DFT results

gas-phase dissociative electron attachment e⁻ + ZnMe(OCH2CF3) → ZnMe⁻ + OCH2CF3 by r2SCAN-D4//ωB97X-D3(BJ) (remark: not checked against measurements) -> thermochemical threshold energy at 0 K 3.09 eV